Calculated properties

clean W(110) surface, inhibitor layer of ethanethiol (bound by EtSH → C2H5S* + ½ H2), 1.48 nm² surface unit cell, packing density 0.7 molecules/nm²; r2SCAN+rVV10; fraction of the surface covered by the molecules' van der Waals spheres 0.13; diameter of the widest opening 10.1 Å; mean height of the molecules' top atoms above the surface 5.0 Å